DFT results

Bi2Sr3S4Te2 (R-3m); HSE06+D3(BJ); elastic stiffness c13: 32.59 GPa; elastic stiffness c33: 67.26 GPa; elastic stiffness c44: 38.96 GPa; Poisson's ratio νH in the Hill approximation: 0.239
GdYIn2Al4 (P4/mmm); HSE12s; elastic stiffness c13: 34.83 GPa; elastic stiffness c33: 143.4 GPa; elastic stiffness c44: 52.92 GPa; maximum atom-resolved spin moment: 7.172 Bohr magnetons; Poisson's ratio νH in the Hill approximation: 0.197; aggregate compressional wave velocity VP: 4.967 km s⁻¹
BiInK2I6 (R3); DFT-r2SCAN; elastic stiffness c13: 10.54 GPa; elastic stiffness c33: 14.24 GPa; elastic stiffness c44: 6.85 GPa; Poisson's ratio νH in the Hill approximation: 0.351; aggregate compressional wave velocity VP: 2.123 km s⁻¹; speed of sound (shear waves, polycrystal): 1.018 km s⁻¹
ScMn2In4 (I4/mmm); DFT-PBEsol; elastic stiffness c13: 28.25 GPa; elastic stiffness c33: 146.3 GPa; elastic stiffness c44: 27.92 GPa; maximum atom-resolved spin moment: 3.099 Bohr magnetons; Poisson's ratio νH in the Hill approximation: 0.279; aggregate compressional wave velocity VP: 3.999 km s⁻¹
ZnInPSe (R3m); N12; elastic stiffness c13: 36.14 GPa; elastic stiffness c33: 122.7 GPa; elastic stiffness c44: 26.80 GPa; Poisson's ratio νH in the Hill approximation: 0.291; aggregate compressional wave velocity VP: 4.614 km s⁻¹; speed of sound (shear waves, polycrystal): 2.504 km s⁻¹
ZnCrHf2 (P4/mmm), in the Ti2CrZn lattice; DFT-r2SCAN; elastic stiffness c13: 193.5 GPa; elastic stiffness c33: 281.4 GPa; elastic stiffness c44: 66.76 GPa; Poisson's ratio νH in the Hill approximation: 0.365; aggregate compressional wave velocity VP: 4.951 km s⁻¹; speed of sound (shear waves, polycrystal): 2.280 km s⁻¹
RuMnP (P-62m); DFT-r2SCAN (remark: not the ground state); elastic stiffness c13: 137.4 GPa; elastic stiffness c33: 265.7 GPa; elastic stiffness c44: 100.4 GPa; maximum atom-resolved spin moment: 3.842 Bohr magnetons; Poisson's ratio νH in the Hill approximation: 0.290; aggregate compressional wave velocity VP: 6.458 km s⁻¹
CaBa3Te4 (P4/mmm); DFT-r2SCAN; elastic stiffness c13: 10.36 GPa; elastic stiffness c33: 76.56 GPa; elastic stiffness c44: 12.98 GPa; Poisson's ratio νH in the Hill approximation: 0.253; aggregate compressional wave velocity VP: 3.449 km s⁻¹; speed of sound (shear waves, polycrystal): 1.984 km s⁻¹
Mg4CoCu3 (P4/mmm); DFT-r2SCAN; elastic stiffness c13: 58.56 GPa; elastic stiffness c33: 106.9 GPa; elastic stiffness c44: 68.52 GPa; maximum atom-resolved spin moment: 1.574 Bohr magnetons; Poisson's ratio νH in the Hill approximation: 0.248; aggregate compressional wave velocity VP: 5.317 km s⁻¹
In4CsI5 (R-3m); DFT-r2SCAN; elastic stiffness c13: 12.87 GPa; elastic stiffness c33: 17.39 GPa; elastic stiffness c44: 11.08 GPa; Poisson's ratio νH in the Hill approximation: 0.331; aggregate compressional wave velocity VP: 2.192 km s⁻¹; speed of sound (shear waves, polycrystal): 1.101 km s⁻¹
PdCoCaGe2 (I-4m2); DFT-PBEsol; elastic stiffness c13: 83.09 GPa; elastic stiffness c33: 166.6 GPa; elastic stiffness c44: 53.06 GPa; maximum atom-resolved spin moment: 0.649 Bohr magnetons; Poisson's ratio νH in the Hill approximation: 0.302; aggregate compressional wave velocity VP: 4.809 km s⁻¹
CaRb2Br4 (I4/mmm); DFT-PBEsol; elastic stiffness c13: 8.06 GPa; elastic stiffness c33: 32.93 GPa; elastic stiffness c44: 4.39 GPa; Poisson's ratio νH in the Hill approximation: 0.309; aggregate compressional wave velocity VP: 2.822 km s⁻¹; speed of sound (shear waves, polycrystal): 1.485 km s⁻¹
Al2Fe5Cr (I4/mmm); DFT-PBEsol; elastic stiffness c13: 178.0 GPa; elastic stiffness c33: 316.1 GPa; elastic stiffness c44: 154.6 GPa; maximum atom-resolved spin moment: 2.243 Bohr magnetons; E_MCA (positive: easy axis, negative: easy plane): -0.002 meV atom⁻¹; uniaxial magnetocrystalline anisotropy constant Ku (positive for easy axis): -0.024 MJ/m³
Sc2NAs (R-3m); DFT-PBEsol; elastic stiffness c13: 120.3 GPa; elastic stiffness c33: 208.9 GPa; elastic stiffness c44: 92.63 GPa; Poisson's ratio νH in the Hill approximation: 0.330; aggregate compressional wave velocity VP: 6.470 km s⁻¹; speed of sound (shear waves, polycrystal): 3.258 km s⁻¹
Co2IrSc (P4/mmm); DFT-PBEsol; elastic stiffness c13: 168.5 GPa; elastic stiffness c33: 293.8 GPa; elastic stiffness c44: 131.4 GPa; Poisson's ratio νH in the Hill approximation: 0.310; aggregate compressional wave velocity VP: 5.441 km s⁻¹; speed of sound (shear waves, polycrystal): 2.853 km s⁻¹
CdSiCl6 (R-3); DFT-r2SCAN; elastic stiffness c13: 24.49 GPa; elastic stiffness c33: 77.05 GPa; elastic stiffness c44: 20.66 GPa; Poisson's ratio νH in the Hill approximation: 0.268; aggregate compressional wave velocity VP: 4.231 km s⁻¹; speed of sound (shear waves, polycrystal): 2.382 km s⁻¹
Mn3PdPt2 (P3m1); DFT-PBEsol (remark: not the ground state); elastic stiffness c13: 96.33 GPa; elastic stiffness c33: 298.9 GPa; elastic stiffness c44: 69.88 GPa; maximum atom-resolved spin moment: 3.552 Bohr magnetons; Poisson's ratio νH in the Hill approximation: 0.300; aggregate compressional wave velocity VP: 4.471 km s⁻¹
ZnRh2Nb (I4/mmm); DFT-PBEsol; elastic stiffness c13: 207.3 GPa; elastic stiffness c33: 312.1 GPa; elastic stiffness c44: 108.1 GPa; Poisson's ratio νH in the Hill approximation: 0.340; aggregate compressional wave velocity VP: 5.706 km s⁻¹; speed of sound (shear waves, polycrystal): 2.807 km s⁻¹
Al2CS (P-4m2); DFT-PBEsol; elastic stiffness c13: 82.49 GPa; elastic stiffness c33: 188.4 GPa; elastic stiffness c44: 82.25 GPa; Poisson's ratio νH in the Hill approximation: 0.263; aggregate compressional wave velocity VP: 8.774 km s⁻¹; speed of sound (shear waves, polycrystal): 4.974 km s⁻¹
BiBaSbO6 (P312), in the BaBiAsO6 lattice; DFT-PBEsol; elastic stiffness c13: 79.53 GPa; elastic stiffness c33: 122.3 GPa; elastic stiffness c44: 41.59 GPa; Poisson's ratio νH in the Hill approximation: 0.361; aggregate compressional wave velocity VP: 4.936 km s⁻¹; speed of sound (shear waves, polycrystal): 2.299 km s⁻¹
PbFe7 (I4/mmm); DFT-PBEsol; elastic stiffness c13: 156.9 GPa; elastic stiffness c33: 210.3 GPa; elastic stiffness c44: 110.7 GPa; maximum atom-resolved spin moment: 2.525 Bohr magnetons; Poisson's ratio νH in the Hill approximation: 0.324; aggregate compressional wave velocity VP: 5.159 km s⁻¹
Al2Se3 (I41md); DFT-r2SCAN; elastic stiffness c13: 11.30 GPa; elastic stiffness c33: 47.13 GPa; elastic stiffness c44: 20.29 GPa; Poisson's ratio νH in the Hill approximation: 0.240; aggregate compressional wave velocity VP: 3.898 km s⁻¹; speed of sound (shear waves, polycrystal): 2.280 km s⁻¹
InMn (P4/mmm); DFT-HSE06; elastic stiffness c13: 39.86 GPa; elastic stiffness c33: 102.3 GPa; elastic stiffness c44: 17.85 GPa; maximum atom-resolved spin moment: 4.465 Bohr magnetons; Poisson's ratio νH in the Hill approximation: 0.307; aggregate compressional wave velocity VP: 3.710 km s⁻¹
BaHfP2 (R-3m); DFT-PBEsol; elastic stiffness c13: 57.02 GPa; elastic stiffness c33: 155.6 GPa; elastic stiffness c44: 64.09 GPa; Poisson's ratio νH in the Hill approximation: 0.255; aggregate compressional wave velocity VP: 4.564 km s⁻¹; speed of sound (shear waves, polycrystal): 2.619 km s⁻¹
Y2Pd2O5 (P42/m); DFT-r2SCAN; elastic stiffness c13: 104.5 GPa; elastic stiffness c33: 342.5 GPa; elastic stiffness c44: 31.14 GPa; Poisson's ratio νH in the Hill approximation: 0.357; aggregate compressional wave velocity VP: 5.671 km s⁻¹; speed of sound (shear waves, polycrystal): 2.675 km s⁻¹
HfS (P63/mmc); DFT-r2SCAN; elastic stiffness c13: 96.58 GPa; elastic stiffness c33: 303.0 GPa; elastic stiffness c44: 162.5 GPa; Poisson's ratio νH in the Hill approximation: 0.243; aggregate compressional wave velocity VP: 5.291 km s⁻¹; speed of sound (shear waves, polycrystal): 3.083 km s⁻¹
Sc2SbBi (R-3m); DFT-PBEsol; elastic stiffness c13: 54.36 GPa; elastic stiffness c33: 95.89 GPa; elastic stiffness c44: 52.01 GPa; Poisson's ratio νH in the Hill approximation: 0.286; aggregate compressional wave velocity VP: 4.061 km s⁻¹; speed of sound (shear waves, polycrystal): 2.223 km s⁻¹
MnHf2 (I4/mmm), in the Ta2Mn lattice; DFT-PBEsol; elastic stiffness c13: 149.5 GPa; elastic stiffness c33: 315.4 GPa; elastic stiffness c44: 46.57 GPa; Poisson's ratio νH in the Hill approximation: 0.363; aggregate compressional wave velocity VP: 4.408 km s⁻¹; speed of sound (shear waves, polycrystal): 2.046 km s⁻¹
HgCdSe2 (P4/mmm), in the CdHgS2 lattice; DFT (LDA); elastic stiffness c13: 80.76 GPa; elastic stiffness c33: 279.4 GPa; elastic stiffness c44: 22.56 GPa; Poisson's ratio νH in the Hill approximation: 0.367; aggregate compressional wave velocity VP: 4.523 km s⁻¹; speed of sound (shear waves, polycrystal): 2.075 km s⁻¹
Al2PAs (R-3m); DFT-PBEsol; elastic stiffness c13: 34.66 GPa; elastic stiffness c33: 157.8 GPa; elastic stiffness c44: 30.59 GPa; Poisson's ratio νH in the Hill approximation: 0.273; hardness (Vickers, empirical estimate): 5.779 GPa; aggregate compressional wave velocity VP: 6.425 km s⁻¹
Ac2NOCl (P3m1); SG4; elastic stiffness c13: 36.23 GPa; elastic stiffness c33: 72.39 GPa; elastic stiffness c44: 30.22 GPa; Poisson's ratio νH in the Hill approximation: 0.306; aggregate compressional wave velocity VP: 3.646 km s⁻¹; speed of sound (shear waves, polycrystal): 1.928 km s⁻¹
Ga2HgHf (P4/mmm); DFT-PBEsol; elastic stiffness c13: 76.66 GPa; elastic stiffness c33: 177.0 GPa; elastic stiffness c44: 42.44 GPa; Poisson's ratio νH in the Hill approximation: 0.327; aggregate compressional wave velocity VP: 3.761 km s⁻¹; speed of sound (shear waves, polycrystal): 1.907 km s⁻¹